DFT results

We ran rVV10 on BaAlSiF (P4/nmm) and found that its calculated E$_{LUMO}$ − E$_{HOMO}$ is 0.000 eV. When Ca-site Sc (8-fold site) in NiCa$_{4}$O$_{6}$ (No. 167) (x_Sc = 12.5%) is calculated with hybrid DFT (HSE06), the calculated E$_{LUMO}$ − E$_{HOMO}$ is 2.145 eV, the net spin magnetic moment per cell is 1 Bohr magnetons and the largest local magnetic moment (spin contribution) is 0.888 Bohr magnetons. We ran DFT (PBEsol) on FeZnPO$_{5}$ (No. 2) and found that its calculated E$_{LUMO}$ − E$_{HOMO}$ is 0.000 eV. We ran hybrid DFT (HSE06) on Te-site Bi (site 1 of 2) in Cd$_{7}$S$_{2}$Se$_{3}$Te$_{2}$ (No. 8) (substitution level 1/6) and found that its calculated E$_{LUMO}$ − E$_{HOMO}$ is 0.000 eV.